- Ag/BeTe(3 ML)/Ge(110): LDA electron barrier 0.768 eV, work of separation 1.31 J/m², pinning slope S 0.20
- Zr3Si5/Si interface with 1/3 ML Al in plane 2 and a doping concentration of 3 × 10²⁰ cm⁻³: PBE electron barrier 0.183 eV, work of separation 2.50 J/m², Fermi level's depth in the slab's own bands 0.00 eV, log10 of the p-type contact resistivity -8.70 Ω cm²